First-principles data

With r2SCAN+rVV10 on rev-vdW-DF2 geometries, we obtain for an ordered monolayer of the alkyne C14H26 (R-C≡CH → RCC* + ½ H2, R = dodecyl) on clean Al(111) (4.84 molecules per square nanometre, with 1 in the computational cell) (remark: not checked against measurements) a work function of the bare surface of 4.21 eV.

Calculations on one impact of a neutral 25 eV Ar atom on initially bare Si(100), with buckled dimers (p(2×2)), after adding 8.5 F per nm² (incident along the normal, on a line that passes 0.78 Å from F 1.4 Å above the top and 0.24 Å from Si 0.1 Å below the top, slab at 0 K, depths below the host's highest atom, negative above it) with r2SCAN molecular dynamics (remark: one trajectory, not a mean) yield a depth z of the projectile 1.2 fs into the simulation of -4.58 Å, a depth z of the projectile 7.1 fs into the simulation of -3.93 Å, a depth z of the projectile 13 fs into the simulation of -3.28 Å, a depth z of the projectile 20.4 fs into the simulation of -2.57 Å, a depth z of the projectile 29.6 fs into the simulation of -1.97 Å and a depth z of the projectile 41.1 fs into the simulation of -1.42 Å.

Calculations on CH3CH2CH2CH2* → CH3CH2CHCH2* + H* on Ir(100) with optB88-vdW//rev-vdW-DF2 (remark: not checked against measurements) yield a ΔEr (each adsorbed species calculated separately) of -0.52 eV.

With LAK on r2SCAN geometries, we obtain for an O atom (bonded to 2 Ga and 2 Zn; to 2 Ga and 1 Zn without the defect; 3.54 Å from the defect) at an O vacancy holding two H (charge +2; as one H on metal and a hydroxyl; the missing O was bonded to 2 Ga and 1 Zn; nearest metals Ga at 1.9 Å, Ga at 1.9 Å, Ga at 3.5 Å, Zn at 3.8 Å and Ga at 3.8 Å) in amorphous gallium-zinc oxide (1:1 Ga:Zn) (remark: such values missed their lab check; a learned potential made the glass; includes a lasting rearrangement of the glass) a ¹⁷O QCC (C_Q) of 4.60 MHz.

Calculations on Zr(Hf)-Ta(Hf) in ferroelectric orthorhombic HfO2 (charge 0, spin 1/2, about C1 symmetry, nucleus: Hf with 7 O at 2.04 to 2.25 Å, 3.52 Å from the atom with the most spin) with PBEsol on HSE06 geometries (remark: the electron may be partly the host's own) yield an integrated spin magnetization in the atom's Voronoi volume of 0.005 electrons.

With r2SCAN, we obtain for β-Ga2O3 (C2/m) containing P_Ga defects at 6.3×10²⁰ cm⁻³ (1.67% of all Ga sites) (ordered array of neutral impurities, 4 nearest-neighbor O, pure host's r2SCAN lattice, local symmetry Cs, spin-orbit coupling neglected) (remark: not checked against measurements) a number of conduction electrons per impurity atom of 2.

With r2SCAN ΔSCF on r2SCAN+rVV10 geometries, we obtain for a C atom (bonded to 3 H and C; C-C 1.53 Å; one of 3 alike) of intact adsorbed SiH3(NiPr2) on clean GaN(10-10) surface (at a coverage of 1.01/nm²) (remark: its lab check passed, but had no case like this; at best metastable, as a reacted form is lower) a C 1s binding energy (referenced to the vacuum level of the adsorbate-free surface, calibrated to one measured line) of 290.54 eV.

Calculations on Ge–Ge bond cleavage by water in the Ge cluster model Ge(GeH3)(OH)2-GeH3 in the aqueous phase (no added explicit water, 1 mol L⁻¹ etchant, direct reaction path bypassing any adduct) with r2SCAN-D4/SMD//B3LYP-D4 (remark: this method missed its lab check; the change with temperature is unreliable; ωB97M-V's barriers for Ge and SiGe are far above those from measured etch rates) yield a log₁₀(k_TST/s⁻¹) per bond (pure H₂O, 80 °C) of -11.2 and a log₁₀(k_TST/s⁻¹) per bond (pure H₂O, 160 °C) of -7.5.

Calculations on Sc(Hf)-C(O) in ordered Hf0.5Zr0.5O2 in Pc (polar orthorhombic, layer-by-layer Hf/Zr ordering on (001), defect charge 0, total spin 1/2, O site (nearest neighbors: 2 Hf + 1 Zr, avg. 2.11 Å), defect point group ≈ C1) with DD-PBE0 on HSE06 geometries (remark: this charge is never the stable one) yield a spin population summed over all C atoms of 0.60 electrons, a spin population summed over all Hf atoms of 0.09 electrons, a spin population summed over all O atoms of 0.24 electrons, a spin population summed over all Sc atoms of 0.01 electrons and a spin population summed over all Zr atoms of 0.07 electrons.

With rev-vdW-DF2, we obtain for the reaction TiF4* → TiF3* + F* on Al-terminated γ-TiAl(110) precovered with 6.6 C2H5 per nm² (1.37 nm² cell) (remark: this method missed its lab check on clean surfaces' barriers; the surface itself rearranges; the layer rearranges into a higher form than its reference, and a lower one may exist; may include a further rebuilding of the surface; any barrier to entering the layer is left out) a transition-state energy relative to the gas-phase reactant of 0.06 eV.

With PW6B95-D3(BJ)//ωB97X-D3(BJ), we obtain for the gas-phase abstraction by CH3 from Ir(EtCp)(CO)2, giving Ir(cyclo[C(CH2CH2)CHCHCHCH])(CO)2 and CH4 (remark: the same calculation in ωB97M-V missed its lab check on activation energies) an activation enthalpy at 298 K relative to the separated reactants on the doublet surface of 42.9 kJ/mol.

With r2SCAN on r2SCAN+rVV10 geometries, we obtain for a C atom (bonded to 3 H and C) of intact adsorbed EtSH on clean β-Si3N4(10-10) slab (at a coverage of 0.76/nm²) a Bader effective charge of carbon in the ground state of 0.09 e, a Bader charge on core-ionised C, counting the hole's positive charge of -1.11 e and a core-hole-induced increase in the adsorbate's Bader electron count (overestimates CT) of 0.11.

With HSE06 ΔSCF on r2SCAN geometries, we obtain for an O atom (neighbours Ga at 1.89 Å (which has 4 O), Zn at 1.93 Å (3 O), Ga at 1.96 Å (5 O); 2.99 Å from the defect) at an O vacancy (charge 0; the missing O was bonded to 2 Ga and 1 Zn; nearest metals Ga at 1.5 Å, Ga at 1.6 Å, Zn at 1.9 Å, Ga at 3.5 Å and Zn at 3.5 Å) in amorphous 1:3:2 indium-gallium-zinc oxide (remark: not checked against measurements; a learned potential made the glass) a ΔBE(O 1s) relative to the O mean in the defect-free film of -0.16 eV.

With LAK on r2SCAN geometries, we obtain for a Ga atom (bonded to 4 O; to 5 O without the defect; 2.26 Å from the defect) at an O vacancy (charge +2; the missing O was bonded to 3 In and 1 Ga; nearest metals Ga at 2.3 Å, In at 2.3 Å, In at 2.4 Å, In at 2.7 Å and Ga at 2.9 Å) in amorphous In-Ga oxide (In:Ga = 1:2) (remark: such values missed their lab check; a learned potential made the glass) a ⁷¹Ga quadrupolar coupling constant C_Q of -19.3 MHz.

Calculations on the dissociation of adsorbed MoF5 into adsorbed MoF4 and F on H-precovered Mo(110) (10.7 H atoms per nm²) (in-plane cell area 1.12 nm²) with harmonic transition-state theory on rev-vdW-DF2 (remark: this method missed its lab check on clean surfaces' barriers; may be too fast, as any rise to the separated fragments isn't counted) yield a log10 γ (reaction probability per gas-phase collision with the surface, no blocking by the layer, 300 °C) of 0.0.

Calculations on the gas-phase ligand exchange Rh(EtCp)(cod) + Al(CH3)3 → Rh(CH3)(cod) + Al(EtCp)(CH3)2 (cod: 1,5-cyclooctadiene) with transition-state theory with Eckart tunneling on ωB97M-V//ωB97X-D3(BJ) (remark: not checked against measurements) yield a log₁₀ of the second-order rate constant (cm³ molecule⁻¹ s⁻¹) in the infinite-pressure limit at 100 °C of -30.5, a log₁₀ of the second-order rate constant (cm³ molecule⁻¹ s⁻¹) in the infinite-pressure limit at 200 °C of -25.8, a log₁₀ of the second-order rate constant (cm³ molecule⁻¹ s⁻¹) in the infinite-pressure limit at 300 °C of -23.6 and a log₁₀ of the second-order rate constant (cm³ molecule⁻¹ s⁻¹) in the infinite-pressure limit at 400 °C of -22.3.

With harmonic transition-state theory on RPBE//rev-vdW-DF2, we obtain for surface decomposition of MoOCl3* to MoOCl2* + Cl* on the Si termination of Mo5Si3(110) (remark: the barrier may be too low, as DFT didn't follow the whole path) a log₁₀(k_−1/s⁻¹), reverse step, per site with θ = 1 for each reacting adsorbate, T = 300 °C of 6.8 and a log10 of the reactive uptake coefficient per gas-surface collision at T = 300 °C of 0.0.

With ωB97M-V//ωB97X-D3(BJ), we obtain for gaseous IrCl2F4 a ground-state spin multiplicity (2S+1) of 4.

Calculations on an O atom (bonded to 1 Ga and 2 Zn; 2.71 Å from the defect) at an O vacancy with one H 3.1 Å away (charge -1; as H on metal; the missing O was bonded to 1 In, 1 Ga and 2 Zn; the metals nearest to the vacant site are In at 1.7 Å, In at 2.1 Å, Zn at 2.2 Å, Ga at 2.7 Å and Zn at 3.2 Å) in amorphous 1:1:2 indium-gallium-zinc oxide with HSE06 on r2SCAN geometries (remark: such values missed their lab check; a learned potential made the glass; metals trap two of the electrons, and in HSE06 such forms are almost never as stable as charge +1; includes a lasting rearrangement of the glass) yield a ¹⁷O QCC (C_Q) of 5.47 MHz.

Calculations on the precursor complex in the gas-phase ligand metathesis of SiH3OCH3 with BH3 giving SiH4 and BH2OCH3 (singlet state) with PW6B95-D3(BJ)//ωB97X-D3(BJ) (remark: not checked against measurements) yield an enthalpy minus the summed enthalpies of the isolated reactants, all at 298 K of -72.7 kJ/mol.

Calculations on the gas-phase dissociative electron attachment e⁻ + Cu(acac)(C2Me2) → Cu(acac)⁻ + MeC≡CMe (C2Me2: 2-butyne, acac: acetylacetonato) with B2GP-PLYP-D3(BJ)//ωB97X-D3(BJ) (remark: not checked against measurements) yield a thermodynamic threshold (T = 0 K) of 1.48 eV.

Calculations on O_i point defect near the interface of a-Al2O3 on a-InGa3Zn2O8 (5.8 Å into the amorphous InGa3Zn2O8 from interface 1, bonded to 1 O at charge +2, bonded to 1 Ga + 2 In + 1 Zn at charge -2, Fermi level at the VBM of amorphous InGa3Zn2O8, against O2 molecules) with r2SCAN (remark: one site in one model; not checked against measurements) yield a formation energy, charge state +2 of 0.35 eV and a formation energy, charge state +1 of 0.53 eV.

With r2SCAN ΔSCF on r2SCAN+rVV10 geometries, we obtain for an F atom (bonded to C, and to Mg of the surface; F-C 1.52 Å, F-surface Mg 2.08 Å) of intact adsorbed hexafluorobutadiene on clean MgO(100) surface (at a coverage of 0.71/nm²) (remark: not checked against measurements; at best metastable, as a reacted form is lower) a ΔBE(F 1s) vs. F bonded to C at 1.35 Å in C4F6(g) of -3.53 eV, an initial-state part of the F 1s shift (relative to F bonded to C in gaseous C4F6, 1.35 Å from its heavy neighbour) of -1.88 eV and a final-state (screening) part of the F 1s shift (relative to F bonded to C in gaseous C4F6, 1.35 Å from its heavy neighbour) of -1.65 eV.

With r2SCAN with half a core hole, we obtain for an O atom (neighbours Zn at 1.89 Å (which has 4 O), Zn at 2.01 Å (4 O), In at 2.07 Å (5 O)) in amorphous InGaZnO4 of low density (4.75 g/cm³) (defect-free, quenched sample 7, 1 eV broadening, energy scale calibrated to ZnO's measured peak) (remark: such values missed their lab check; a learned potential made the glass) a photon energy at which the O K-edge absorption cross section first reaches 0.25 Mb of 531.01 eV, a centroid energy of the O K-edge absorption spectrum between 528 and 548 eV of 538.49 eV, an O K-edge XANES peak energy (peak 1 of 2) of 534.3 eV and a photon energy of O K-edge absorption peak 2 of 2 of 541.2 eV.